{"compound": "SrNi2Zn2", "space_group": "I4/mmm", "method": "r2SCAN", "principal EFG component V_zz at the Sr site [×10²¹ V/m²]": 2.82, "EFG asymmetry parameter η at the Sr site": 0.00, "modulus of the strontium nuclear quadrupole coupling e²Qq/h [MHz]": 20.8, "highest Sr NQR frequency [MHz]": 3.47, "principal EFG component V_zz at the Ni site [×10²¹ V/m²]": -0.66, "EFG asymmetry parameter η at the Ni site": 0.00}